| Compound | Case | Method | Remark | Result |
|---|---|---|---|---|
| aqueous conversion of [Mn(NH2OH)(OH)(H2O)4]⁺ (octahedral, sextet, ligand bound by 1 amine N, protonated at O on N) to [Mn(NH2O)(H2O)4]⁺ (trigonal bipyramidal, sextet, ligand bound by 1 O on N) | balanced by liquid water; ligand, in any protonation state: hydroxylamine | r2SCAN-D4/SMD//B3LYP-D4 with no outer waters | not checked against measurements | standard-state Gibbs free energy change (25 °C) 23.1 kJ/mol |
| gas-phase dissociative ionization e⁻ + Si(NH2)(OMe) → Si(OMe)⁺ + NH2 + 2 e⁻ | - | PBE0-D3(BJ)//ωB97X-D3(BJ) | not checked against measurements | thermochemical threshold E<sub>th</sub>(0 K) 10.67 eV |